DFT results

Ni2Si (space group P-62m) / DFT-r2SCAN / density: 7.51 g/cm^3 / energy relative to competing phases: -42 meV atom⁻¹ / E_coh per atom: 5.18 eV/atom / D(EF): 0.30 per eV per atom [measured: Ni2Si (orthorhombic, Pnma): density = 7.4 g/cm³ (298 K)]
trigonal Rh₂Pt₇ (space group P3̄1m, #162) / r2SCAN+rVV10 / density: 19.48 g/cm^3 / energy relative to competing phases: 11 meV atom⁻¹ / E_coh per atom: 6.07 eV/atom / D(EF): 1.22 per eV per atom
cubic Ti₆InBi (space group Pm3̄, #200) / DFT-r2SCAN / density: 6.78 g/cm^3 / energy relative to competing phases: -1 meV atom⁻¹ / E_coh per atom: 4.29 eV/atom / D(EF): 0.69 per eV per atom
rhombohedral Hf₆C (space group R3̄, #148) / DFT-r2SCAN / density: 12.78 g/cm^3 / energy relative to competing phases: 51 meV atom⁻¹ / D(EF): 0.50 per eV per atom
hexagonal GdTaB₄ (space group P6/mmm, #191) / DFT-r2SCAN / density: 10.09 g/cm^3 / energy relative to competing phases: -29 meV atom⁻¹ / E_coh per atom: 6.84 eV/atom / D(EF): 0.13 per eV per atom
orthorhombic SiAs₄Se₈ (space group C222, #21) / r2SCAN+rVV10 / density: 2.75 g/cm^3 / energy relative to competing phases: 118 meV atom⁻¹ / E_coh per atom: 3.08 eV/atom
tetragonal Y₂Hf₂O₅Se₂ (space group I4/mmm, #139) / DFT-r2SCAN / density: 6.77 g/cm^3 / energy relative to competing phases: 35 meV atom⁻¹ / E_coh per atom: 6.97 eV/atom
Dy4MgS7 (space group Cm) / DFT-r2SCAN / density: 5.66 g/cm^3 / energy relative to competing phases: 21 meV atom⁻¹
rhombohedral Y₂BiSe (space group R3̄m, #166) / r2SCAN+rVV10 / density: 7.09 g/cm^3 / energy relative to competing phases: 25 meV atom⁻¹ / E_coh per atom: 5.05 eV/atom / D(EF): 0.42 per eV per atom
SrDy2O4 (space group Fd-3m) / DFT-r2SCAN / density: 6.78 g/cm^3 / energy relative to competing phases: 31 meV atom⁻¹
Zn2(PO4)(OH) (space group P-1) / DFT-r2SCAN / density: 4.15 g/cm^3 / energy relative to competing phases: -18 meV atom⁻¹ / E_coh per atom: 4.44 eV/atom [measured: density = 4.12 g/cm³ (tarbuttite, single crystal, yellowish natural crystals)]
hexagonal Laves phase NbFe₂ / DFT-r2SCAN / density: 8.28 g/cm^3 / energy relative to competing phases: 2 meV atom⁻¹ / E_coh per atom: 5.27 eV/atom / D(EF): 0.89 per eV per atom
orthorhombic InGa₂P₃ (space group Imm2, #44) / r2SCAN+rVV10 / density: 4.42 g/cm^3 / energy relative to competing phases: 15 meV atom⁻¹ / E_coh per atom: 3.67 eV/atom
triclinic ScMoO₄ (space group P1̄, #2), spin-restricted / DFT-r2SCAN / density: 4.95 g/cm^3 / E_coh per atom: 6.31 eV/atom
zircon-type titanium orthosilicate / DFT-r2SCAN / density: 4.00 g/cm^3 / energy relative to competing phases: 120 meV atom⁻¹ / E_coh per atom: 6.51 eV/atom
hexagonal Sc₃Ru₃CP₂ (space group P6̄2m, #189) / DFT-r2SCAN / density: 6.77 g/cm^3 / energy relative to competing phases: 95 meV atom⁻¹ / E_coh per atom: 5.97 eV/atom / D(EF): 0.36 per eV per atom
tetragonal ordered Ti₂Ga₂.₅Al₀.₅ (space group P4/m, #83) / DFT-r2SCAN / density: 6.04 g/cm^3 / energy relative to competing phases: -2 meV atom⁻¹ / E_coh per atom: 4.16 eV/atom / D(EF): 0.52 per eV per atom
Hg5Te4S (space group P3m1) / r2SCAN+rVV10 / density: 7.81 g/cm^3 / energy relative to competing phases: 41 meV atom⁻¹ / E_coh per atom: 1.82 eV/atom / D(EF): 0.03 per eV per atom
orthorhombic Ba₄Ir₃O₁₀ (space group Cmce, #64) / DFT-r2SCAN / density: 8.41 g/cm^3 / energy relative to competing phases: -7 meV atom⁻¹ / E_coh per atom: 5.38 eV/atom / D(EF): 0.07 per eV per atom
AgCu2PS4 (space group Pmn21) / DFT-r2SCAN / density: 4.45 g/cm^3 / energy relative to competing phases: -2 meV atom⁻¹ / E_coh per atom: 3.56 eV/atom
tetragonal Li₂BaSiTe₄ (space group I4̄2m, #121) / DFT-r2SCAN / density: 4.49 g/cm^3 / energy relative to competing phases: -25 meV atom⁻¹ / E_coh per atom: 3.43 eV/atom
rhombohedral BiInS₂ (space group R3̄m, #166) / DFT-r2SCAN / density: 6.13 g/cm^3 / energy relative to competing phases: 169 meV atom⁻¹ / E_coh per atom: 3.05 eV/atom / D(EF): 0.00 per eV per atom
cubic magnesium telluride (MgTe) (space group F4̄3m, #216) / r2SCAN+rVV10 / density: 3.78 g/cm^3 / energy relative to competing phases: -492 meV atom⁻¹ / E_coh per atom: 3.19 eV/atom [measured: MgTe (phase not stated): cohesive energy = 571 kJ/mol (heats of formation); MgTe (wurtzite, P63mc): density = 3.85 g/cm³]
tetragonal Sc₂Mg₃Os (space group P4/mmm, #123) / DFT-r2SCAN / density: 4.66 g/cm^3 / energy relative to competing phases: -4 meV atom⁻¹ / E_coh per atom: 3.79 eV/atom / D(EF): 0.38 per eV per atom
cubic Tb₄GaS₃ (space group Pm3̄m, #221) / DFT-r2SCAN / density: 7.45 g/cm^3 / energy relative to competing phases: -7 meV atom⁻¹ / D(EF): 0.23 per eV per atom
Hf4BN3 (space group Pm-3m) / DFT-r2SCAN / density: 13.15 g/cm^3 / energy relative to competing phases: 0 meV atom⁻¹ / E_coh per atom: 7.42 eV/atom / D(EF): 0.26 per eV per atom
LiSr3Cd (space group Cmcm) / r2SCAN+rVV10 / density: 3.31 g/cm^3 / energy relative to competing phases: 14 meV atom⁻¹ / E_coh per atom: 1.88 eV/atom / D(EF): 1.02 per eV per atom
B20 rhodium monosilicide (space group P2₁3, #198) / DFT-PBEsol / density: 8.53 g/cm^3 / energy relative to competing phases: 7 meV atom⁻¹ / D(EF): 0.13 per eV per atom [measured: density = 8.5 g/cm³ (B20, X-ray density)]
rhombohedral SrBi₂Te₄ (space group R3̄m, #166) / r2SCAN+rVV10 / density: 6.72 g/cm^3 / energy relative to competing phases: 39 meV atom⁻¹ / E_coh per atom: 3.15 eV/atom
orthorhombic Sr₂Mn₂O₅ (space group Pbam, #55) / r2SCAN+U / density: 5.35 g/cm^3 / energy relative to competing phases: -20 meV atom⁻¹
orthorhombic NiPt₃O₆ (space group Cmmm, #65) / r2SCAN+U / density: 11.01 g/cm^3 / energy relative to competing phases: -21 meV atom⁻¹
cubic Ni₂VAl (space group Fm3̄m, #225) / DFT-r2SCAN / density: 6.84 g/cm^3 / energy relative to competing phases: 39 meV atom⁻¹ / E_coh per atom: 4.78 eV/atom / D(EF): 0.76 per eV per atom